DFT results

formula	symmetry	case	method	remark	result	experiment
Sn3Ge9Si2	#1	neutral silicon monovacancy (V_{Si}) (site 2 of 2), 28 atoms/cell	DFT (PBEsol)	-	density of states within about 0.4 eV of the Fermi level 0.215 states/eV per atom	-
ordered W0.75Mo0.25O2	#8	-	HSEsol	-	density of states within about 0.4 eV of the Fermi level 0.116 states/eV per atom	-
RuW2Se4 (100)	#2	slab thickness = 13.1 Å	HSE06 hybrid DFT	-	ionization energy 5.30 eV	-
Ir4LaGe6	#121	-	DFT (PBEsol)	-	elastic constant C33 316.1 GPa; elastic constant C44 78.69 GPa; Poisson's ratio (Hill average) 0.321; longitudinal speed of sound in a polycrystal 4.727 km/s; transverse speed of sound in a polycrystal 2.427 km/s; elastic Debye temperature 309.1 K	-
Pd4Cd5	I4/mmm	-	DFT (PBEsol)	-	energy of formation -0.30 eV/atom	-
chalcopyrite CuAlS2	I-42d	-	DD-RSH-CAM	-	calculated widest gap near the Fermi level 3.950 eV; calculated gap between filled and empty levels 3.950 eV	band gap = 3.49 eV (chalcopyrite)
InAlP2	I-42d	(110) surface, 6.0 Å film	HSE06 hybrid DFT	-	surface energy 0.88 J/m2	-
Zr3In	P63/mmc	(0001) surface, 10.3 Å film	DFT-LDA	-	work function 4.35 eV	-
Mo4W4Nb3	-	(100)-oriented film, approximately 14 Å thick, indexed in the ordered unit cell, with Co on the outermost W sites	r2SCAN meta-GGA	doubtful	work function 4.49 eV	-
Ag2Zr (100)	#139	slab thickness = 8.8 Å	HSEsol	-	density of states within about 0.2 eV of the Fermi level 0.426 states/eV per atom	-
ScLuO3 (100)	#62	slab thickness = 11.3 Å	DFT (PBEsol)	-	calculated band gap 3.31 eV	-
Al2InScN4	#12	lead on the aluminum site (Pb_{Al}), 1-in-8 replacement	SCAN+rVV10	-	net spin moment of the cell 0.999 μB; largest spin moment on one atom 0.258 μB	-
CuFrAs	#12	-	PET-MAD-S 1.6 (machine-learned potential)	-	energy of formation -0.34 eV/atom	-
Ni2Pt	#12	-	DFT (PBEsol)	-	shortest distance between two atoms 2.519 Å	-
TeP2O6F2	P-3	neutral O interstitial, 33-atom cell, from the pure elements	HSE06+D3(BJ)	doubtful: it includes the strain energy of another functional's geometry	defect formation energy 1.27 eV	-
NbTa2Sb	#131	neutral niobium monovacancy (V_{Nb}), 32 atoms/cell	r2SCAN meta-GGA	-	mean outward shift of the defect site's first shell of neighbours 0.004 Å; largest shift of a host atom 0.065 Å	-
Mo2V2Ge3Si5	#38	tungsten on the vanadium site (W_{V}) (next to 3 Ge and 7 Si), 1-in-6 replacement	PET-OMat-S (machine-learned potential)	-	substitution energy 0.27 eV	-
Ga4Au7Y3	#2	-	HSE06 hybrid DFT	-	density of states within about 0.4 eV of the Fermi level 0.393 states/eV per atom	-
Cs2GeF2Cl4 (100)	#139	slab thickness = 10.5 Å	r2SCAN meta-GGA	-	surface energy 0.13 J/m2	-
MgH2OCl2	#62	-	TPSS	-	calculated band gap 5.91 eV	-
RhMnNb6	#200	gold on the rhodium site (Au_{Rh}), 1-in-4 replacement	r2SCAN meta-GGA	-	lattice constant a 5.120 Å; mean distance from the doped site to its 12 nearest neighbours 2.905 Å; change in volume per atom 0.633 %	-
BiTeO4	#1	-	r2SCAN meta-GGA	-	lattice constant a 5.611 Å; lattice constant b 6.988 Å; lattice constant c 9.996 Å	-
CsRbPdH4	I-4m2	-	AM05	-	energy of formation -0.26 eV/atom	-
CuK2Sb	#63	-	DFT (PBEsol)	-	bulk modulus 20 GPa	-
Na3Ca2TaO6	Fddd	neutral Ca vacancy, 24-atom cell, from the pure elements	BLYP	doubtful: it includes the strain energy of another functional's geometry	defect formation energy 8.84 eV	-
BaPdAg2	R-3m	-	DFT-LDA	-	volume 24.1 Å³/atom	-
Sc2Ge2Se5	#8	-	optB88-vdW	-	calculated widest gap near the Fermi level 0.982 eV; calculated gap between filled and empty levels 0.982 eV	-
SrZnOTe	P21	-	HSE06 hybrid DFT	-	calculated widest gap near the Fermi level 2.745 eV; calculated gap between filled and empty levels 2.745 eV	-
Ni5Co4Fe3	#10	neutral nickel monovacancy (V_{Ni}) (site 1 of 3), 24 atoms/cell	DFT (PBEsol)	-	mean outward shift of the defect site's first shell of neighbours -0.029 Å; largest shift of a host atom 0.049 Å	-
PtNi	#26	palladium on the nickel site (Pd_{Ni}) (next to 6 Ni and 6 Pt), 1-in-12 replacement	HSE06 hybrid DFT	-	density of states within about 0.4 eV of the Fermi level 0.354 states/eV per atom; spin polarisation near the Fermi level -28.40 %; net spin moment of the cell 17.35 μB; largest spin moment on one atom 1.391 μB	-
Mn2CrCGe	I4/mcm	(100) surface, 7.8 Å film	vdW-DF	-	density of states within about 0.2 eV of the Fermi level 0.742 states/eV per atom; spin polarisation near the Fermi level 7.23 %; largest spin moment on one atom 3.041 μB	-
Al8Co4Rh3Ir	#123	-	DFT (PBEsol)	-	net moment 0.03 μB/atom	-